{"formula": "MnAl2Ge", "case": "(001) slab, about 8 Å thick (on the ordered crystal's own axes), with Tl for the outermost Al", "xc": "BEEF-vdW", "magnetic moment [Bohr magnetons per atom]": 0.59}
{"formula": "Zr5RuFe4", "sg": "P4/mmm", "case": "(110) surface, 8.9 Å film", "xc": "DFT-HSE06", "magnetic moment [Bohr magnetons per atom]": 0.50}
{"formula": "ScFe4As2", "sg": "No. 136", "case": "(100)-oriented surface, 10.4 Å film", "xc": "DFT-PBEsol", "magnetic moment [Bohr magnetons per atom]": 0.82}
{"formula": "Ru3Co2Ni2", "sg": "No. 166", "xc": "DFT-r2SCAN", "magnetic moment [Bohr magnetons per atom]": 1.00}
{"formula": "nickel", "sg": "No. 166", "expt.": "Ni (Fm-3m): saturation moment per atom = 0.6 μB (bulk value)", "xc": "HISS", "remark": "doubtful: the cells may be in different spin or electronic states, so their differences needn't come from the stated change", "magnetic moment [Bohr magnetons per atom]": 0.81}
{"formula": "InMnI3", "case": "(110) slab, about 8 Å thick (on the ordered crystal's own axes)", "xc": "HSE12", "remark": "not the ground state", "magnetic moment [Bohr magnetons per atom]": 1.00}
{"formula": "Ni2Co4PdPt", "sg": "No. 6", "xc": "HSE12s", "magnetic moment [Bohr magnetons per atom]": 1.31}
{"formula": "RhCo3Pt2", "sg": "No. 164", "case": "(10-10)-oriented surface, 9.2 Å film", "xc": "SOGGA", "magnetic moment [Bohr magnetons per atom]": 1.18}
{"formula": "Mn6Fe2Co3Ge", "sg": "No. 38", "xc": "DFT-PBEsol", "magnetic moment [Bohr magnetons per atom]": 1.87}
{"formula": "VTlF2", "sg": "R-3m", "xc": "DFT-PBEsol", "magnetic moment [Bohr magnetons per atom]": 0.75}
{"formula": "Cs2Ni3S4", "sg": "No. 69", "case": "(110)-oriented surface, 5.0 Å film", "xc": "r²SCAN+rVV10", "magnetic moment [Bohr magnetons per atom]": 0.22}
{"formula": "FePtNi4", "sg": "No. 10", "xc": "DFT-r2SCAN", "magnetic moment [Bohr magnetons per atom]": 1.10}
{"formula": "VSnO4", "sg": "No. 109", "case": "(110)-oriented surface, 9.2 Å film", "xc": "DFT-PBEsol", "magnetic moment [Bohr magnetons per atom]": 0.09}
{"formula": "cotunnite-type manganous fluoride", "sg": "No. 62", "case": "(001)-oriented surface, 6.9 Å film", "xc": "DFT-r2SCAN", "remark": "not the ground state", "magnetic moment [Bohr magnetons per atom]": 1.67}
{"formula": "thallium cobalt trichloride", "sg": "No. 194", "case": "(10-10)-oriented surface, 11.7 Å film", "xc": "DFT-PBEsol", "magnetic moment [Bohr magnetons per atom]": 0.60}
{"formula": "CrPt", "sg": "P4/mmm", "xc": "DFT-PBEsol", "remark": "not the ground state", "magnetic moment [Bohr magnetons per atom]": 0.37}
{"formula": "PdNiF6", "sg": "No. 148", "case": "(11-20)-oriented surface, 12.3 Å film", "xc": "PBEsol+U", "magnetic moment [Bohr magnetons per atom]": 0.25}
{"formula": "PdCrO4", "sg": "No. 65", "xc": "AM05", "magnetic moment [Bohr magnetons per atom]": 0.26}
{"formula": "FeGa4In", "sg": "I4/mcm", "xc": "vdW-DF2", "magnetic moment [Bohr magnetons per atom]": 0.29}
{"formula": "TiCoNiCu", "sg": "P4mm", "xc": "DFT-PBEsol", "magnetic moment [Bohr magnetons per atom]": 0.05}
{"formula": "MgNi3F8", "sg": "No. 166", "xc": "r²SCAN+rVV10", "magnetic moment [Bohr magnetons per atom]": 0.50}
{"formula": "HfZrVTeSe5", "sg": "No. 1", "xc": "HISS", "magnetic moment [Bohr magnetons per atom]": 0.17}
{"formula": "Mn2VS4", "sg": "C2/m", "case": "(001) surface, 10.4 Å film", "xc": "DFT-r2SCAN", "magnetic moment [Bohr magnetons per atom]": 1.57}
{"formula": "Pt3Ni5", "sg": "No. 65", "xc": "DFT-PBEsol", "magnetic moment [Bohr magnetons per atom]": 0.52}